Task: estimate the HSE result for an O vacancy defect complexed with a H interstitial defect in monoclinic ZrO2 (charge -2, spin 1/2, on the O site with 4 Zr at a mean 2.21 Å, about C1 symmetry, nucleus: Zr with 6 O at 2.11 to 2.29 Å, with the most spin).
Answer: net spin on the atom (in its Voronoi cell) 0.273 electrons, net s spin on the atom (in its PAW sphere) 0.015 electrons, net p spin on the atom (in its PAW sphere) 0.001 electrons, net d spin on the atom (in its PAW sphere) 0.166 electrons and net f spin on the atom (in its PAW sphere) 0.001 electrons

Q: What does PBEsol on HSE06 geometries give for O on C's site next to O on C's site in 4H-SiC in P63mc (4H polytype, charge +1, spin 1/2, on the hexagonal site of C and the hexagonal site of C, about C1 symmetry, nucleus: Si with 3 C at 1.87 to 1.88 Å, with the most spin) (remark: this charge is never the stable one)?
A: The net spin on the atom (in its Voronoi cell) is 0.320 electrons.

Task: estimate the r2SCAN on HSE06 geometries result for Fe at the Hf position in HfZrO4 in #7 (polar orthorhombic phase, Hf and Zr in alternate (001) planes, charge 0, spin 3, about C1 symmetry, nucleus: Hf with 7 O at 2.02 to 2.31 Å, 4.0 Å from the atom with the most spin) (remark: a lower, rearranged state exists).
Answer: net spin on the atom (in its Voronoi cell) -0.009 electrons

Q: What does HSE give for Na at the Hf position in monoclinic HfO2 (charge -2, spin 1/2, about C1 symmetry, nucleus: Hf with 7 O at 2.05 to 2.23 Å, 3.16 Å from the atom with the most spin) (remark: this charge is never the stable one)?
A: The net spin on the atom (in its Voronoi cell) is -0.003 electrons and the net d spin on the atom (in its PAW sphere) is -0.002 electrons.

Task: estimate the DD-PBE0 on HSE06 geometries result for P on Si's site next to a vacancy of N in beta-Si3N4 in P63/m (charge -1, spin 1/2, on the N site with 3 Si at a mean 1.74 Å, about C1 symmetry, nucleus: Si with 3 N at 1.78 to 1.83 Å, 2.82 Å from the atom with the most spin) (remark: this charge is never the stable one).
Answer: net spin on the atom (in its Voronoi cell) 0.198 electrons

Q: What does DD-PBE0 on HSE06 geometries give for a substitutional Au dopant complexed with a H interstitial defect in Si-I (charge +1, spin 1/2, about C1 symmetry, nucleus: Si with 4 Si at 2.34 to 2.36 Å, 6.05 Å from the atom with the most spin)?
A: The net spin on the atom (in its Voronoi cell) is 0.036 electrons.

Task: estimate the r2SCAN on HSE06 geometries result for Ga on the As site in ZB GaAs (charge -1, spin 1/2, about C3v symmetry, nucleus: Ga with 1 Ga at 2.39 Å and 3 As at 2.46 to 2.50 Å, 2.39 Å from the atom with the most spin, mean of 3 alike).
Answer: net spin on the atom (in its Voronoi cell) 0.020 electrons

Task: estimate the PBEsol on HSE06 geometries result for a H interstitial defect in zinc-blende GaP (charge 0, spin 1/2, about C3v symmetry, nucleus: P with 4 Ga at 2.35 to 2.36 Å, 4.52 Å from the atom with the most spin, mean of 6 alike) (remark: this charge is never the stable one).
Answer: net spin on the atom (in its Voronoi cell) 0.007 electrons